At the DFT (PBEsol) level, tetragonal Y<sub>2</sub>Co<sub>4</sub>Si<sub>3</sub>P (space group P4mm) (+1% uniaxial strain along [110]) shows a magnetic moment of 0.08 μB per atom.

At the DFT (LDA) level, hexagonal Li-Bi compound LiBi (space group P6<sub>3</sub>/mmc) shows an E<sub>form</sub> of -0.24 eV atom⁻¹.

At the DFT (PBEsol) level, monoclinic CoRh<sub>2</sub>Se<sub>4</sub> (cobalt rhodium selenide) (space group C2/m) shows a magnetic moment of 0.10 μB per atom.

At the r2SCAN+D3(BJ) level, tetragonal CH<sub>4</sub>N<sub>2</sub>Se (space group P4/nmm) (at 0.5 GPa) shows a calculated energy band gap of 4.03 eV.

According to DFT (PBEsol), Fe5Te8 (space group C2/m) (on the lattice of V5Te8) (remark: doubtful) has a magnetic moment of 0.58 μB per atom.

At the DFT (PBEsol) level, cubic Sc-Cd-Zn compound ScCd<sub>2</sub>Zn (space group Fm-3m) (on the lattice of ScAu2Zn) shows a mean NN distance of 2.804 Å and a ⟨d<sub>NN</sub>⟩ (Cd site, 8-fold coordination) of 2.804 Å.

At the DFT (r2SCAN) level, trigonal ordered Cd<sub>0.5</sub>Zn<sub>0.5</sub>Se<sub>0.75</sub>Te<sub>0.25</sub> (space group P3m1) shows an E<sub>form</sub> of -0.68 eV atom⁻¹.

According to DFT (LDA), tetragonal Ba-Ag-In-Al compound Ba<sub>2</sub>AgIn<sub>4</sub>Al<sub>3</sub> (space group P-4m2) (remark: doubtful) has a DOS near E<sub>F</sub> (about ±0.2 eV) of 0.348 states/eV per atom.

At the DFT (PBE) level, orthorhombic MoCrRuB<sub>2</sub> (molybdenum chromium ruthenium boride) (space group Pnnm) shows a magnetic moment of 0.00 μB per atom.

At the PET-OMAD-S+D3(BJ) (machine-learned potential) level, triclinic C<sub>10</sub>H<sub>12</sub>N<sub>2</sub>O<sub>8</sub>S<sub>2</sub> (space group P-1) (at 1 GPa) shows a lowest Γ-point phonon frequency excluding acoustic modes (imaginary reported as negative) of 46.94 1/cm.

According to hybrid DFT (HSE06), trigonal ordered Na<sub>0.5</sub>Li<sub>0.5</sub>ScS<sub>2</sub> (space group P3m1) (-4.5% biaxial strain in the (0001) plane, other dimensions held) has a mean NN distance of 2.565 Å, a shortest Li nearest-neighbour distance of 2.546 Å and a first-shell Li bond distance (max.) of 2.667 Å.

At the DFT (LDA) level, orthorhombic PbCdSn<sub>2</sub>Se<sub>4</sub> (lead cadmium tin selenide) (space group Cccm) (remark: doubtful: it includes the strain energy of another functional's geometry) shows an E<sub>form</sub> of -0.48 eV atom⁻¹.

At the DFT (r2SCAN) level, monoclinic NaZrPO<sub>5</sub> (space group C2/c) shows a ⟨d<sub>NN</sub>⟩ (Na site, 3-fold coordination) of 2.335 Å.

According to SevenNet-l3i5 (machine-learned potential), rhombohedral ordered Sn<sub>0.1875</sub>Ge<sub>0.75</sub>Si<sub>0.0625</sub> (space group R3m) (-1.6% biaxial strain in the (0001) plane) has a cell volume per atom of 25.1 Å^3/atom.

At the PET-MAD-S 1.6 (machine-learned potential) level, tetragonal LiBGeS<sub>4</sub> (space group I-4) shows an E<sub>form</sub> of -0.74 eV atom⁻¹.

According to hybrid DFT (HSE06), rhombohedral ordered Sn<sub>0.5</sub>Ge<sub>0.5</sub>Se<sub>0.5</sub>Te<sub>0.5</sub> (space group R3m) (+3% uniaxial strain along [0001], other dimensions held) has a calculated minimum direct band gap of 0.681 eV.